Computed values

[r²SCAN] amorphous indium-zinc oxide (1:5 In:Zn), O atom (bonded to 1 In and 3 Zn at 1.92 to 2.08 Å), melt-quench model no. 5, without defects (remark: such values missed their lab check; a learned potential made the glass): ¹⁷O quadrupole coupling C_Q (eQV_zz/h) = 1.54 MHz, electric-field-gradient (EFG) asymmetry η = 0.36
[r²SCAN] a-InGaZnO₄ obtained at a quenching rate of 3 K ps⁻¹, O atom (bonded to 1 In, 1 Ga and 1 Zn; 2.73 Å from the defect) at an O vacancy holding two H (charge +2; as one H on metal and a hydroxyl; the missing O was bonded to 2 In and 2 Zn; nearest metals In at 2.1 Å, In at 2.1 Å, Zn at 2.2 Å, Zn at 2.5 Å and Ga at 3.4 Å) (remark: such values missed their lab check; a learned potential made the glass): ¹⁷O quadrupole coupling C_Q (eQV_zz/h) = 4.65 MHz, electric-field-gradient (EFG) asymmetry η = 0.65
[r²SCAN] amorphous In-Ga-Zn oxide (In:Ga:Zn = 1:4:1), O atom (bonded to 2 In and 1 Ga; 3.85 Å from the defect) at an O vacancy (charge +2; the missing O was bonded to 2 Ga and 1 Zn; nearest metals Zn at 2.0 Å, Ga at 2.4 Å, Ga at 3.0 Å, Zn at 3.5 Å and In at 3.6 Å) (remark: such values missed their lab check; a learned potential made the glass): ¹⁷O quadrupole coupling C_Q (eQV_zz/h) = 5.62 MHz, electric-field-gradient (EFG) asymmetry η = 0.64
[HSE06 on r²SCAN geometries] amorphous 2:3:1 indium-gallium-zinc oxide, O atom (bonded to 1 In and 2 Ga; 2.69 Å from the defect) at an O vacancy holding one H (charge +1; as H on metal; the missing O was bonded to 2 Ga and 1 Zn; nearest metals Ga at 1.7 Å, Zn at 2.2 Å, Ga at 2.2 Å, Zn at 2.8 Å and Ga at 3.2 Å) (remark: such values missed their lab check; a learned potential made the glass; includes a lasting rearrangement of the glass): ¹⁷O quadrupole coupling C_Q (eQV_zz/h) = 5.67 MHz
[LAK on r²SCAN geometries] amorphous In-Ga-Zn oxide (In:Ga:Zn = 3:2:1), O atom (bonded to 1 In and 2 Ga; 2.56 Å from the defect) at an O vacancy (charge +2; the missing O was bonded to 1 In, 1 Ga and 2 Zn; nearest metals In at 2.2 Å, Zn at 2.3 Å, Ga at 2.5 Å, Zn at 2.6 Å and In at 3.6 Å) (remark: such values missed their lab check; a learned potential made the glass; includes a lasting rearrangement of the glass): ¹⁷O quadrupole coupling C_Q (eQV_zz/h) = -4.52 MHz
[r²SCAN] amorphous indium-gallium oxide (1:5 In:Ga), O atom (bonded to 4 Ga; 2.95 Å from the defect) at interstitial H (charge -1; as H on metal; nearest metals Ga at 1.6 Å, Ga at 1.7 Å, Ga at 2.7 Å, Ga at 3.1 Å and Ga at 3.1 Å) (remark: such values missed their lab check; a learned potential made the glass; usually not the lowest form at this charge): ¹⁷O quadrupole coupling C_Q (eQV_zz/h) = -2.44 MHz, electric-field-gradient (EFG) asymmetry η = 0.71
[r²SCAN] amorphous 2:1:3 indium-gallium-zinc oxide, O atom (bonded to 2 In, 1 Ga and 1 Zn at 1.88 to 2.23 Å), melt-quench model no. 5, without defects (remark: such values missed their lab check; a learned potential made the glass): ¹⁷O quadrupole coupling C_Q (eQV_zz/h) = -1.81 MHz, electric-field-gradient (EFG) asymmetry η = 0.39
[HSE06 on r²SCAN geometries] amorphous indium-zinc oxide (1:2 In:Zn), O atom (bonded to 2 In and 2 Zn; 3.13 Å from the defect) at an O vacancy holding two H (charge 0; as two H on metals; the missing O was bonded to 1 In and 3 Zn; nearest metals Zn at 1.9 Å, Zn at 2.0 Å, In at 2.1 Å, Zn at 2.7 Å and Zn at 2.9 Å) (remark: such values missed their lab check; a learned potential made the glass): ¹⁷O quadrupole coupling C_Q (eQV_zz/h) = 3.22 MHz
[r²SCAN] amorphous indium-zinc oxide (2:1 In:Zn), O atom (bonded to 4 In; 3.99 Å from the defect) at interstitial H (charge -1; as H on metal; nearest metals In at 1.8 Å, In at 1.9 Å, Zn at 2.6 Å, In at 3.2 Å and Zn at 3.5 Å) (remark: such values missed their lab check; a learned potential made the glass; usually not the lowest form at this charge): ¹⁷O quadrupole coupling C_Q (eQV_zz/h) = -1.31 MHz, electric-field-gradient (EFG) asymmetry η = 0.73
[HSE06 on r²SCAN geometries] amorphous gallium-zinc oxide (2:1 Ga:Zn), O atom (bonded to 3 Ga at 1.89 to 1.97 Å), melt-quench model no. 5, without defects (remark: such values missed their lab check; a learned potential made the glass): ¹⁷O quadrupole coupling C_Q (eQV_zz/h) = 6.20 MHz
[LAK on r²SCAN geometries] amorphous gallium-zinc oxide (1:5 Ga:Zn), O atom (bonded to 3 Zn; to 4 Zn without the defect; 3.64 Å from the defect) at interstitial H (charge -1; as a hydroxyl; nearest metals Zn at 2.5 Å, Zn at 2.5 Å, Zn at 2.6 Å, Zn at 2.6 Å and Zn at 2.9 Å) (remark: such values missed their lab check; a learned potential made the glass; it may ionize in a larger cell; metals trap two of the electrons, and in HSE06 such forms are almost never as stable as charge +1; includes a lasting rearrangement of the glass): ¹⁷O quadrupole coupling C_Q (eQV_zz/h) = 2.95 MHz
[HSE06 on r²SCAN geometries] amorphous 1:3:2 indium-gallium-zinc oxide, O atom (bonded to 1 In, 2 Ga and 1 Zn; 3.57 Å from the defect) at an O vacancy with one H 2.5 Å away (charge -1; as H on metal; the missing O was bonded to 2 In, 1 Ga and 1 Zn; the metals nearest to the vacant site are In at 1.8 Å, In at 1.9 Å, Ga at 2.3 Å, Zn at 2.5 Å and Zn at 3.7 Å) (remark: such values missed their lab check; a learned potential made the glass; metals trap two of the electrons, and in HSE06 such forms are almost never as stable as charge +1; the sign means little, as η is near 1): ¹⁷O quadrupole coupling C_Q (eQV_zz/h) = 2.33 MHz